Computed values

[PBE0-D3(BJ)//ωB97X-D3(BJ)] gaseous WMe3⁻, triplet, anion of: trimethyltungsten: quintet–triplet electronic energy gap (EQ − ET) = 0.26 eV
[ωB97M-V//ωB97X-D3(BJ)] gaseous Rh(O)H2⁺, triplet, rearranged, cation of: dihydridooxorhodium: quintet–triplet electronic energy gap (EQ − ET) = 0.60 eV
[PBE0-D3(BJ)//ωB97X-D3(BJ)] gaseous Ta(NMe2), name: (dimethylamido)tantalum: quintet–triplet electronic energy gap (EQ − ET) = 0.16 eV
[B2GP-PLYP-D3(BJ)//ωB97X-D3(BJ)] gaseous MnCp2⁺, triplet, cation of: bis(cyclopentadienyl)manganese: quintet–triplet electronic energy gap (EQ − ET) = 0.80 eV
[ωB97M-V//ωB97X-D3(BJ)] gaseous Mo(iPrCp)H, name: hydrido(isopropylcyclopentadienyl)molybdenum (remark: a ground state's spin is unsure): quintet–triplet electronic energy gap (EQ − ET) = 0.10 eV
[ωB97M-V//ωB97X-D3(BJ)] gaseous CoF, name: cobalt monofluoride (remark: a ground state's spin is unsure; spin-contaminated): quintet–triplet electronic energy gap (EQ − ET) = 0.32 eV
[PBE0-D3(BJ)//ωB97X-D3(BJ)] gaseous TaEt, name: ethyltantalum: quintet–triplet electronic energy gap (EQ − ET) = 0.08 eV
[r2SCAN-D4//ωB97X-D3(BJ)] gaseous Zr(MeCp)⁻, triplet, anion of: (methylcyclopentadienyl)zirconium: quintet–triplet electronic energy gap (EQ − ET) = 0.14 eV
[ωB97M-V//ωB97X-D3(BJ)] gaseous MoCp⁺, triplet, cation of: (cyclopentadienyl)molybdenum: quintet–triplet electronic energy gap (EQ − ET) = 0.21 eV
[r2SCAN-D4//ωB97X-D3(BJ)] gaseous MoCpBr2⁻, triplet, anion of: dibromo(cyclopentadienyl)molybdenum: quintet–triplet electronic energy gap (EQ − ET) = 0.24 eV
[r2SCAN-D4//ωB97X-D3(BJ)] gaseous OsMe⁻, triplet, anion of: methylosmium (remark: a ground state's spin is unsure): quintet–triplet electronic energy gap (EQ − ET) = 0.22 eV
[r2SCAN-D4//ωB97X-D3(BJ)] gaseous Ta(NH2), name: amidotantalum: quintet–triplet electronic energy gap (EQ − ET) = 0.17 eV
[ωB97M-V//ωB97X-D3(BJ)] gaseous MoCp(CO)⁺, triplet, cation of: carbonyl(cyclopentadienyl)molybdenum: quintet–triplet electronic energy gap (EQ − ET) = 0.32 eV
[ωB97M-V//ωB97X-D3(BJ)] gaseous IrF(NH2)⁺, triplet, cation of: amidofluoroiridium: quintet–triplet electronic energy gap (EQ − ET) = 0.53 eV
[B2GP-PLYP-D3(BJ)//ωB97X-D3(BJ)] gaseous Re(O)Me, name: methyloxorhenium: quintet–triplet electronic energy gap (EQ − ET) = 0.30 eV
[B2GP-PLYP-D3(BJ)//ωB97X-D3(BJ)] gaseous MoOBr⁻, triplet, anion of: bromooxomolybdenum (remark: a ground state's spin is unsure): quintet–triplet electronic energy gap (EQ − ET) = 0.15 eV